Simulation summary

r2SCAN gives P on Si's site with added H near the interface of nitrided SiO2 on the polar faces of 4H-SiC (interface 1 of nitrided SiO₂ on Si-face 4H-SiC (0001), 5.8 Å into the 4H-SiC) (remark: one site in one model; this method missed its lab check) a d(P-H), q = 0 of 1.624 angstrom, a harmonic wavenumber of the P-H stretching vibration for charge state 0 of 1492 cm^-1, an anharmonically corrected P-H stretching frequency, q = 0 of 1504 cm^-1, a harmonic ω(P-D) at charge state 0 of 1072 cm^-1 and an anharmonic P-D LVM wavenumber, q = 0 of 1079 cm^-1.